Compound  Space group  Case  lab value  Theory  Remark  Result
cubic boron phosphide  -  -  electronic permittivity 8.6 (zincblende)  PBEsol  -  average ε∞ 9.305
ZrPdSn  F-43m  -  -  PBEsol  doubtful  average ε∞ 19.91; static refractive index n(0) averaged over directions 4.462
Cd5ZnS6  P3m1  -  -  PBEsol  doubtful  average ε∞ 6.252; static refractive index n(0) averaged over directions 2.500
NaLiCl2  P4/mmm  -4.5% biaxial strain in the (001) plane  -  PBE  -  average ε∞ 2.724; static refractive index n(0) averaged over directions 1.651; signed birefringence (nε − nω) 0.006